Calculated properties

At the PBEsol level, L12 Mg3In (space group Pm-3m) (remark: doubtful) shows a ⟨vF⟩ of 10.46 10⁵ m/s.
At the revTPSS level, CuInS2 (space group R-3m) shows a ⟨vF⟩ of 3.492 10⁵ m/s.